First-principles data

Compound  Symmetry  Case  Functional  Remark  Result
4H-SiC  -  Mn substitutional on C, 4H structure, C(k) site, net charge +1, spin 2S = 2, Mn off-site as in an interstitial–vacancy complex, free-carrier scattering omitted, isotropic average  PBEsol (partly with r²SCAN force constants) + T-matrix and Boltzmann transport  the same calculation in r2SCAN missed its lab check on dopants that give free carriers; the defect's scattering is probably a little low; leaves out scattering by the defect's spin or reorientation; from a small supercell, whose images affect the defect strongly  lattice heat conductivity for 1 × 10¹⁷ defects per cubic centimetre at 300 K 421 W m-1 K-1; κph (T = 300 K, n_def = 1 × 10¹⁸ cm⁻³) 393 W m-1 K-1; phonon contribution to the thermal conductivity at 300 K with 1 × 10¹⁹ defects per cm³ 284 W m-1 K-1; phonon thermal conductivity at 300 K and a defect density of 1 × 10²⁰ cm⁻³ 142 W m-1 K-1
zinc-blende InAs  F-43m  Zn interstitial defect, q = +2, without phonon-carrier scattering  PBEsol (partly with r²SCAN force constants) + T-matrix and Boltzmann transport  the same calculation in r2SCAN missed its lab check on dopants that give free carriers; the defect's scattering is probably a little low; the host's gap nearly or wholly closes in this functional  lattice heat conductivity for 1 × 10¹⁷ defects per cubic centimetre at 300 K 20.8 W m-1 K-1; κph (T = 300 K, n_def = 1 × 10¹⁸ cm⁻³) 20.6 W m-1 K-1; phonon contribution to the thermal conductivity at 300 K with 1 × 10¹⁹ defects per cm³ 18.7 W m-1 K-1; phonon thermal conductivity at 300 K and a defect density of 1 × 10²⁰ cm⁻³ 12.6 W m-1 K-1; κph (T = 300 K, n_def = 1 × 10²¹ cm⁻³) 6.24 W m-1 K-1